Relaxed structures from a DFT study of COOH adsorbed on Ru(10-15) precovered with 1.8 (Cp) per nm²

They can include metastable forms and reference structures, such as a clean host or a free molecule. Learned potentials proposed many of the starting structures, and made any amorphous part.

A slab (C16H16O2Ru100), relaxed in rev-vdW-DF2 with the first 50 atoms held:
134
Lattice="14.2115 0 0 -6.4626 11.9131 0 0 0 25" pbc="T T F"
Ru 7.378 0.919 6
Ru 6.086 3.301 6
Ru 4.793 5.684 6
Ru 3.501 8.067 6
Ru 2.208 10.449 6
Ru 0.273 0.148 6.134
Ru -1.02 2.53 6.134
Ru -2.312 4.913 6.134
Ru -3.605 7.296 6.134
Ru -4.897 9.678 6.134
Ru 4.793 1.058 6.803
Ru 3.501 3.441 6.803
Ru 2.208 5.824 6.803
Ru 0.916 8.206 6.803
Ru -0.377 10.589 6.803
Ru 11.899 0.287 6.937
Ru 10.607 2.67 6.937
Ru 9.314 5.053 6.937
Ru 8.022 7.435 6.937
Ru 6.729 9.818 6.937
Ru 2.208 1.198 7.607
Ru 0.916 3.581 7.607
Ru -0.377 5.963 7.607
Ru -1.669 8.346 7.607
Ru -2.962 10.729 7.607
Ru 9.314 0.427 7.741
Ru 8.022 2.81 7.741
Ru 6.729 5.192 7.741
Ru 5.437 7.575 7.741
Ru 4.144 9.957 7.741
Ru -0.377 1.338 8.411
Ru -1.669 3.72 8.411
Ru -2.962 6.103 8.411
Ru -4.254 8.485 8.411
Ru -5.547 10.868 8.411
Ru 6.729 0.567 8.544
Ru 5.437 2.949 8.544
Ru 4.144 5.332 8.544
Ru 2.852 7.714 8.544
Ru 1.559 10.097 8.544
Ru 11.25 1.477 9.214
Ru 9.957 3.86 9.214
Ru 8.665 6.242 9.214
Ru 7.372 8.625 9.214
Ru 6.08 11.008 9.214
Ru 4.144 0.706 9.348
Ru 2.852 3.089 9.348
Ru 1.559 5.471 9.348
Ru 0.267 7.854 9.348
Ru -1.026 10.237 9.348
Ru 8.669 1.624 10.008
Ru 7.377 4.003 10.025
Ru 6.089 6.385 10.006
Ru 4.796 8.769 10.021
Ru 3.498 11.145 10.018
Ru 1.564 0.845 10.116
Ru 0.27 3.235 10.126
Ru -1.01 5.606 10.124
Ru -2.311 8.004 10.117
Ru -3.606 10.382 10.129
Ru 6.083 1.759 10.78
Ru 4.787 4.141 10.78
Ru 3.495 6.532 10.774
Ru 2.184 8.896 10.816
Ru 0.915 11.291 10.781
Ru 13.185 0.981 10.933
Ru 11.891 3.363 10.947
Ru 10.602 5.758 10.931
Ru 9.293 8.132 10.917
Ru 8 10.518 10.945
Ru 3.453 1.868 11.612
Ru 2.175 4.268 11.64
Ru 0.891 6.653 11.635
Ru -0.399 9.032 11.626
Ru -1.704 11.409 11.635
Ru 10.568 1.122 11.711
Ru 9.314 3.502 11.698
Ru 8.018 5.889 11.717
Ru 6.722 8.258 11.732
Ru 5.404 10.635 11.72
Ru 0.915 2.035 12.315
Ru -0.446 4.404 12.347
Ru -1.69 6.793 12.314
Ru -3.011 9.166 12.343
Ru -4.292 11.537 12.336
Ru 8.001 1.213 12.455
Ru 5.373 6.044 12.453
Ru 4.124 8.388 12.462
Ru 2.823 10.792 12.465
Ru 6.72 3.652 12.555
Ru 12.604 2.172 13.139
Ru 11.28 4.62 13.118
Ru 10.035 6.942 13.133
Ru 8.72 9.325 13.091
Ru 5.453 1.399 13.242
Ru 4.136 3.805 13.235
Ru 2.91 6.17 13.198
Ru 0.273 11.003 13.226
Ru 7.434 11.746 13.154
Ru 1.601 8.559 13.443
C 7.228 3.162 14.738
C 6.518 4.4 14.739
H 6.998 5.373 14.841
H 8.311 3.089 14.857
C 10.053 6.037 14.949
H -1.011 8.072 14.901
H 4.789 11.506 15.018
C 12.15 0.203 15.085
C 6.29 2.081 15.097
C 5.112 4.145 15.104
O 10.631 4.915 15.117
C 0.035 8.309 15.086
C 0.153 0.823 15.199
C 12.162 1.643 15.186
C -0.665 2.045 15.19
C 0.592 9.643 15.158
C 4.979 2.7 15.25
C 1.08 7.375 15.334
H -0.013 10.562 15.338
C 7.015 11.605 15.266
H 0.958 6.293 15.379
H 1.209 0.807 15.462
H 11.311 2.251 15.496
H -0.292 3.015 15.514
C 1.999 9.498 15.466
C 2.294 8.107 15.567
H 2.692 10.316 15.645
H 7.261 10.598 15.601
H 6.613 1.226 15.697
H 4.541 4.856 15.706
H 4.152 2.227 15.78
H 9.02 7.355 15.786
H 3.262 7.683 15.826
O 9.417 6.498 16.051

A slab (C16H16O2Ru100), relaxed in rev-vdW-DF2 with the first 50 atoms held:
134
Lattice="14.2115 0 0 -6.4626 11.9131 0 0 0 25" pbc="T T F"
Ru 7.378 0.919 6
Ru 6.086 3.301 6
Ru 4.793 5.684 6
Ru 3.501 8.067 6
Ru 2.208 10.449 6
Ru 0.273 0.148 6.134
Ru -1.02 2.53 6.134
Ru -2.312 4.913 6.134
Ru -3.605 7.296 6.134
Ru -4.897 9.678 6.134
Ru 4.793 1.058 6.803
Ru 3.501 3.441 6.803
Ru 2.208 5.824 6.803
Ru 0.916 8.206 6.803
Ru -0.377 10.589 6.803
Ru 11.899 0.287 6.937
Ru 10.607 2.67 6.937
Ru 9.314 5.053 6.937
Ru 8.022 7.435 6.937
Ru 6.729 9.818 6.937
Ru 2.208 1.198 7.607
Ru 0.916 3.581 7.607
Ru -0.377 5.963 7.607
Ru -1.669 8.346 7.607
Ru -2.962 10.729 7.607
Ru 9.314 0.427 7.741
Ru 8.022 2.81 7.741
Ru 6.729 5.192 7.741
Ru 5.437 7.575 7.741
Ru 4.144 9.957 7.741
Ru -0.377 1.338 8.411
Ru -1.669 3.72 8.411
Ru -2.962 6.103 8.411
Ru -4.254 8.485 8.411
Ru -5.547 10.868 8.411
Ru 6.729 0.567 8.544
Ru 5.437 2.949 8.544
Ru 4.144 5.332 8.544
Ru 2.852 7.714 8.544
Ru 1.559 10.097 8.544
Ru 11.25 1.477 9.214
Ru 9.957 3.86 9.214
Ru 8.665 6.242 9.214
Ru 7.372 8.625 9.214
Ru 6.08 11.008 9.214
Ru 4.144 0.706 9.348
Ru 2.852 3.089 9.348
Ru 1.559 5.471 9.348
Ru 0.267 7.854 9.348
Ru -1.026 10.237 9.348
Ru 8.67 1.622 10.023
Ru 7.378 4.001 10.005
Ru 6.084 6.387 10.019
Ru 4.796 8.766 10.007
Ru 3.497 11.153 10.003
Ru 1.567 0.847 10.128
Ru 0.277 3.224 10.122
Ru -1.019 5.618 10.125
Ru -2.31 7.992 10.115
Ru -3.605 10.382 10.126
Ru 6.078 1.76 10.784
Ru 4.787 4.141 10.783
Ru 3.497 6.526 10.781
Ru 2.207 8.909 10.784
Ru 0.914 11.288 10.78
Ru 13.164 0.985 10.908
Ru 11.88 3.361 10.923
Ru 10.59 5.741 10.918
Ru 9.312 8.128 10.934
Ru 8.008 10.51 10.926
Ru 3.465 1.891 11.647
Ru 2.164 4.249 11.619
Ru 0.878 6.647 11.646
Ru -0.411 9.028 11.648
Ru -1.727 11.403 11.618
Ru 10.585 1.112 11.725
Ru 9.297 3.52 11.724
Ru 8.008 5.885 11.717
Ru 6.721 8.274 11.702
Ru 5.404 10.648 11.739
Ru -0.425 4.439 12.312
Ru -1.72 6.78 12.347
Ru -2.981 9.17 12.328
Ru -4.284 11.507 12.327
Ru 0.863 2.017 12.432
Ru 6.704 3.636 12.445
Ru 4.094 8.427 12.449
Ru 2.832 10.754 12.452
Ru 8.015 1.252 12.556
Ru 5.428 6.044 12.556
Ru 12.518 2.199 13.109
Ru 11.281 4.589 13.082
Ru 9.98 6.996 13.134
Ru 8.717 9.319 13.11
Ru 7.322 11.682 13.094
Ru 5.429 1.385 13.235
Ru 4.133 3.813 13.236
Ru 2.843 6.216 13.25
Ru 1.582 8.569 13.204
Ru 0.285 10.906 13.243
C 8.594 0.716 14.715
C 1.249 1.281 14.706
C 0.673 2.584 14.682
C 5.335 6.822 14.703
H 9.681 0.703 14.802
H 2.32 1.081 14.776
C 7.806 1.907 14.758
H 1.243 3.508 14.774
C 5.853 5.49 14.761
H 5.951 7.718 14.796
H 8.229 2.905 14.884
H 6.913 5.262 14.886
C -0.758 2.467 15.024
C 9.252 7.511 14.956
C 0.212 0.305 15.055
C 6.425 1.551 15.126
C 4.768 4.569 15.139
C 3.905 6.777 15.072
O 8.691 8.65 15.133
C 1.271 11.486 15.082
C 13.182 1.051 15.188
C 6.397 0.097 15.268
C 3.566 5.389 15.284
H -1.288 3.247 15.575
H 3.41 7.608 15.576
H 1.659 10.613 15.609
H -6.034 11.294 15.597
H 12.291 0.65 15.669
H 5.836 2.184 15.791
H 4.942 3.729 15.813
H 2.689 5.057 15.842
H -0.86 11.48 15.795
O 9.237 6.683 16.022
H 8.784 7.159 16.758

A slab (C16H16O2Ru100), relaxed in rev-vdW-DF2 with the first 50 atoms held:
134
Lattice="14.2115 0 0 -6.4626 11.9131 0 0 0 25" pbc="T T F"
Ru 7.378 0.919 6
Ru 6.086 3.301 6
Ru 4.793 5.684 6
Ru 3.501 8.067 6
Ru 2.208 10.449 6
Ru 0.273 0.148 6.134
Ru -1.02 2.53 6.134
Ru -2.312 4.913 6.134
Ru -3.605 7.296 6.134
Ru -4.897 9.678 6.134
Ru 4.793 1.058 6.803
Ru 3.501 3.441 6.803
Ru 2.208 5.824 6.803
Ru 0.916 8.206 6.803
Ru -0.377 10.589 6.803
Ru 11.899 0.287 6.937
Ru 10.607 2.67 6.937
Ru 9.314 5.053 6.937
Ru 8.022 7.435 6.937
Ru 6.729 9.818 6.937
Ru 2.208 1.198 7.607
Ru 0.916 3.581 7.607
Ru -0.377 5.963 7.607
Ru -1.669 8.346 7.607
Ru -2.962 10.729 7.607
Ru 9.314 0.427 7.741
Ru 8.022 2.81 7.741
Ru 6.729 5.192 7.741
Ru 5.437 7.575 7.741
Ru 4.144 9.957 7.741
Ru -0.377 1.338 8.411
Ru -1.669 3.72 8.411
Ru -2.962 6.103 8.411
Ru -4.254 8.485 8.411
Ru -5.547 10.868 8.411
Ru 6.729 0.567 8.544
Ru 5.437 2.949 8.544
Ru 4.144 5.332 8.544
Ru 2.852 7.714 8.544
Ru 1.559 10.097 8.544
Ru 11.25 1.477 9.214
Ru 9.957 3.86 9.214
Ru 8.665 6.242 9.214
Ru 7.372 8.625 9.214
Ru 6.08 11.008 9.214
Ru 4.144 0.706 9.348
Ru 2.852 3.089 9.348
Ru 1.559 5.471 9.348
Ru 0.267 7.854 9.348
Ru -1.026 10.237 9.348
Ru 8.67 1.621 10.024
Ru 7.379 4.005 10.006
Ru 6.085 6.386 10.024
Ru 4.798 8.765 10.008
Ru 3.496 11.152 10.012
Ru 1.565 0.843 10.124
Ru 0.27 3.232 10.117
Ru -1.018 5.612 10.13
Ru -2.305 7.992 10.117
Ru -3.605 10.39 10.124
Ru 6.087 1.761 10.782
Ru 4.788 4.143 10.779
Ru 3.496 6.526 10.782
Ru 2.202 8.914 10.774
Ru 0.891 11.28 10.816
Ru 13.181 0.988 10.934
Ru 11.884 3.356 10.948
Ru 10.594 5.743 10.916
Ru 9.315 8.131 10.933
Ru 8.011 10.521 10.948
Ru 3.465 1.884 11.634
Ru 2.157 4.259 11.614
Ru 0.878 6.653 11.644
Ru -0.401 9.038 11.633
Ru -1.693 11.418 11.627
Ru 10.567 1.116 11.719
Ru 9.293 3.512 11.73
Ru 8.014 5.89 11.717
Ru 6.726 8.281 11.696
Ru 5.413 10.634 11.71
Ru 0.908 2.042 12.316
Ru -0.427 4.408 12.337
Ru -1.715 6.78 12.345
Ru -2.983 9.174 12.316
Ru -4.304 11.529 12.342
Ru 7.997 1.262 12.464
Ru 6.708 3.599 12.456
Ru 4.08 8.43 12.45
Ru 2.832 10.77 12.46
Ru 5.432 6.033 12.554
Ru 11.275 4.606 13.091
Ru 9.991 7.004 13.131
Ru 8.733 9.325 13.116
Ru 7.409 11.76 13.146
Ru 5.443 1.478 13.227
Ru 12.604 2.204 13.15
Ru 4.152 3.784 13.239
Ru 2.849 6.2 13.24
Ru 1.621 8.558 13.199
Ru 0.302 10.944 13.438
C 5.938 5.5 14.738
C 5.284 6.769 14.73
H 7.016 5.37 14.841
H 5.808 7.721 14.832
H -2.324 10.579 14.913
C 9.271 7.51 14.96
H 4.587 11.812 15.02
C 12.014 0.401 15.094
C 4.957 4.461 15.103
C 3.866 6.572 15.092
O 8.675 8.631 15.132
C -1.268 10.764 15.096
C 5.819 0.156 15.159
C 0.082 0.754 15.199
C 12.196 1.819 15.239
C -0.595 2.059 15.202
C 3.672 5.137 15.249
C 6.817 11.643 15.221
H 5.269 1.108 15.349
C -0.273 9.778 15.335
H -0.449 8.704 15.368
H 1.12 0.618 15.499
H -0.107 2.988 15.492
H 6.948 10.606 15.53
C 0.759 11.851 15.452
H 7.96 0.72 15.614
H 11.422 2.517 15.56
C 0.98 10.445 15.556
H 5.244 3.604 15.718
H 3.318 7.313 15.68
H 2.825 4.702 15.78
H 1.924 9.97 15.816
O 9.3 6.696 16.037
H 8.837 7.164 16.771

A slab (C16H16O2Ru100), relaxed in rev-vdW-DF2 with the first 50 atoms held:
134
Lattice="14.2115 0 0 -6.4626 11.9131 0 0 0 25" pbc="T T F"
Ru 7.378 0.919 6
Ru 6.086 3.301 6
Ru 4.793 5.684 6
Ru 3.501 8.067 6
Ru 2.208 10.449 6
Ru 0.273 0.148 6.134
Ru -1.02 2.53 6.134
Ru -2.312 4.913 6.134
Ru -3.605 7.296 6.134
Ru -4.897 9.678 6.134
Ru 4.793 1.058 6.803
Ru 3.501 3.441 6.803
Ru 2.208 5.824 6.803
Ru 0.916 8.206 6.803
Ru -0.377 10.589 6.803
Ru 11.899 0.287 6.937
Ru 10.607 2.67 6.937
Ru 9.314 5.053 6.937
Ru 8.022 7.435 6.937
Ru 6.729 9.818 6.937
Ru 2.208 1.198 7.607
Ru 0.916 3.581 7.607
Ru -0.377 5.963 7.607
Ru -1.669 8.346 7.607
Ru -2.962 10.729 7.607
Ru 9.314 0.427 7.741
Ru 8.022 2.81 7.741
Ru 6.729 5.192 7.741
Ru 5.437 7.575 7.741
Ru 4.144 9.957 7.741
Ru -0.377 1.338 8.411
Ru -1.669 3.72 8.411
Ru -2.962 6.103 8.411
Ru -4.254 8.485 8.411
Ru -5.547 10.868 8.411
Ru 6.729 0.567 8.544
Ru 5.437 2.949 8.544
Ru 4.144 5.332 8.544
Ru 2.852 7.714 8.544
Ru 1.559 10.097 8.544
Ru 11.25 1.477 9.214
Ru 9.957 3.86 9.214
Ru 8.665 6.242 9.214
Ru 7.372 8.625 9.214
Ru 6.08 11.008 9.214
Ru 4.144 0.706 9.348
Ru 2.852 3.089 9.348
Ru 1.559 5.471 9.348
Ru 0.267 7.854 9.348
Ru -1.026 10.237 9.348
Ru 8.672 1.62 10.006
Ru 7.377 4.008 10.004
Ru 6.086 6.384 10.022
Ru 4.793 8.768 10.009
Ru 3.501 11.152 10.021
Ru 1.568 0.848 10.125
Ru 0.271 3.23 10.117
Ru -1.018 5.617 10.129
Ru -2.307 7.991 10.129
Ru -3.601 10.386 10.115
Ru 6.082 1.761 10.785
Ru 4.793 4.138 10.774
Ru 3.494 6.521 10.792
Ru 2.209 8.904 10.766
Ru 0.915 11.29 10.782
Ru 13.169 0.988 10.946
Ru 11.891 3.366 10.934
Ru 10.595 5.743 10.927
Ru 9.309 8.137 10.937
Ru 8.004 10.514 10.937
Ru 3.472 1.88 11.638
Ru 2.155 4.255 11.612
Ru 0.88 6.649 11.647
Ru -0.421 9.033 11.625
Ru 10.582 1.12 11.706
Ru 9.283 3.511 11.709
Ru 8.018 5.892 11.706
Ru 6.712 8.28 11.71
Ru 5.426 10.647 11.721
Ru -1.699 11.419 11.654
Ru 0.889 2.004 12.328
Ru -0.388 4.412 12.32
Ru -1.722 6.797 12.347
Ru -2.979 9.184 12.328
Ru -4.319 11.534 12.344
Ru 4.109 8.402 12.448
Ru 7.963 1.278 12.455
Ru 6.713 3.607 12.452
Ru 2.813 10.782 12.523
Ru 5.433 6.023 12.555
Ru 11.315 4.581 13.144
Ru 9.967 7.02 13.139
Ru 8.713 9.344 13.118
Ru 7.406 11.731 13.088
Ru 5.464 1.434 13.208
Ru 12.602 2.217 13.154
Ru 4.149 3.767 13.229
Ru 2.861 6.162 13.248
Ru 1.505 8.554 13.229
Ru 0.268 10.99 13.28
C 5.994 5.367 14.729
C 5.355 6.645 14.733
C 2.936 11.232 14.693
H 10.231 0.012 14.798
H 7.073 5.227 14.817
C 3.101 9.809 14.831
H 5.897 7.583 14.862
H 4.08 9.332 14.925
C 9.254 7.553 14.966
C -1.036 3.212 15.143
C 5.007 4.34 15.104
C -1.818 4.46 15.142
C 3.933 6.458 15.095
O 8.645 8.665 15.129
C 1.545 11.545 15.069
H 10.01 2.098 15.165
C 10.939 2.663 15.155
C 11.001 4.101 15.224
C 12.257 2.11 15.284
C 3.732 5.024 15.259
C 1.847 9.215 15.251
H 7.697 0.606 15.446
H 0.028 3.169 15.375
H -1.4 5.426 15.424
C 0.883 10.309 15.361
H 12.492 1.109 15.646
H 10.19 4.737 15.572
H 5.285 3.453 15.677
H 3.413 7.181 15.723
H 2.884 4.595 15.793
H 1.769 8.305 15.849
H -0.066 10.215 15.891
O 9.303 6.764 16.066
H 8.845 7.246 16.794
